a (100)-oriented Sc2PdSi2 surface in P4/mbm (9.5 Å thin film) was studied in r2SCAN meta-GGA, where its WF equals 3.65 eV.
A neutral C vacancy in TiTa2AlC2 in P63/mmc (48-site supercell, all Δμ = 0 relative to the elemental phases) was studied in HSE06 hybrid DFT (remark: doubtful: it includes the strain energy of another functional's geometry), where its E_f equals 1.98 eV.
C at the N position in Ti4SiN2 in Cmcm (1-in-12 replacement) was studied in r2SCAN+D3(BJ), where its substitutional energy equals 1.80 eV.
Fe at the Ge position in GeS2 in I-42d (1-in-16 replacement) was studied in r2SCAN+rVV10, where its total spin magnetic moment of the cell equals 4 μ_B and its maximum atom-resolved spin moment equals 3.136 μ_B.
Zn3CdSSe2Te in Ima2 was studied in HSE06 hybrid DFT, where its calculated energy gap equals 1.47 eV.
Within DFT (PBEsol), a (010)-oriented MgCd2O3 surface in Cc (5.2 Å thin film) is found to have a calculated energy gap of 1.39 eV.
a (100)-oriented Fr2MoOCl5 surface in I4mm (10.9 Å thin film) was studied in r2SCAN+D3(BJ)-ATM, where its total magnetic moment per atom equals 0.11 μB/atom.
Within HSE06 hybrid DFT, a (100)-oriented Ca2MoN3 surface in P-1 (9.8 Å thin film) is found to have an average nearest-neighbour interatomic distance of 2.012 Å, a height difference between the highest and lowest nuclei in the film of 8.807 Å and a min. internuclear distance of 1.782 Å.
Within DFT (PBEsol), neutral Ag on the Au site (next to 6 Ba and 1 Pd) in Ba6PdAu2Ag in R3 (30-atom supercell) is found to have an average outward relaxation of the first-neighbor shell around the defect of 0.042 Å and a maximum displacement of a host atom from its unrelaxed position of 0.078 Å.
Pb at the Mg position in MgSc2Ni in P4/mmm (1-in-8 replacement) was studied in r2SCAN meta-GGA, where its unit cell dimension a equals 3.216 Å, its c equals 7.537 Å, its average of the 12 shortest interatomic distances from the doping site equals 3.209 Å and its lattice volume change on a per-atom basis equals -1.178 %.
Within r2SCAN meta-GGA, NaCu3Hg2Ge2S8 in C2 is found to have a formation energy per atom of -0.46 eV per atom.
The (100) surface of MgIrGe in P4/nmm (12.2 Å film) was studied in BLYP (remark: doubtful: the k-mesh, or the interpolation on it, may be too coarse), where its WF equals 3.65 eV.
BaPdNiO4 in Imma was studied in HSEsol, where its calculated maximum gap around the Fermi energy equals 2.076 eV, its calculated energy of the lowest unoccupied state relative to the highest occupied state equals 2.076 eV and its maximum atom-resolved spin moment equals 1.720 μ_B.
Ge substituting for Ga in Hf4AuGaN2 in P-6m2 (1 in 4) was studied in SevenNet-0 (machine-learned potential), where its substitutional energy equals -0.33 eV.
A thin (110)-oriented layer of Zr2MoCu (approximately 7 Å thick, with Zn on the outermost Cu sites) was studied in r2SCAN meta-GGA, where its WF equals 4.32 eV.
A sheet of NbAsSe5 in P21/m (1 layer) was studied in v2-sregTM, where its density of states within about 0.2 eV of the Fermi energy equals 0.378 states/eV per atom.